Q: What does r2SCAN give for H interstitial near the amorphous HfO₂/amorphous In₃GaZn₂O₈ interface (6.3 Å into the amorphous In3GaZn2O8 from interface 1, bonded to 1 O at charge +1, bonded to 2 In at charge -1) (remark: one site in one model; a metastable level in HSE06; the glass itself may hold the carrier; its depth differs with its charge; the same calculation in HSE06 missed its lab check)?
A: The transition level above valence band of amorphous In3GaZn2O8 (0/-1) is 0.64 eV.

Q: What does TASK give for V_O near the a-Al₂O₃/a-In₃GaZn₂O₈ interface (0.1 Å into the amorphous In3GaZn2O8 from interface 1, at a site bonded to 1 Al + 1 Ga + 1 In) (remark: one site in one model; one charge is only metastable; the glass itself may hold the carrier; a lower structure may be missing; the same calculation in HSE06 missed its lab check)?
A: The transition level above valence band of amorphous In3GaZn2O8 (+2/0) is 2.41 eV.